First-principles data

triclinic CdMgGe2P3As [No. 1] (+1.5% uniaxial strain along [010]) was studied in PBEsol, where its lowest optical phonon frequency at Γ (imaginary shown as negative) equals 66.20 cm^-1.

tetragonal PtMgSrGe2 [No. 119] (+2.25% biaxial strain in the (001) plane) was studied in LDA, where its computed band gap equals 0.00 eV.